Compound; System; Method; Remark; XPS chemical shift ΔEb of the In 3d level relative to its mean in the defect-free film [eV]
amorphous InGaZnO4 cooled from the melt at 3 K/ps; "In atom (with a share of the trapped electrons; neighbours O at 2.27, 2.30, 2.35, 2.44 and 2.51 Å; H at 2.03 Å; nearest metal Ga at 2.73 Å; 1.74 Å from the defect) at an O vacancy holding one H (charge -1; as H on metal; the missing O was bonded to 2 In and 1 Ga; nearest metals Ga at 1.7 Å, In at 1.8 Å, In at 2.2 Å, Ga at 3.3 Å and Zn at 3.5 Å)"; r²SCAN ΔSCF; "not checked against measurements; a learned potential made the glass; it may ionize in a larger cell; metals trap two of the electrons, and in HSE06 such forms are almost never as stable as charge +1; without the cell's charged background, about 0.2 eV higher per unit of positive charge"; -0.20